crystal	symmetry	case	method	remark	largest lasting moment of a d shell in the paramagnet [μB]	largest instantaneous moment of a d shell [μB]
CrMnO<sub>8</sub>Sb<sub>2</sub>	No. 65	neutral He<sub>i</sub> center, calculated in a cell of 24 atoms	PBEsol+DMFT	not the ground state	3.885	3.957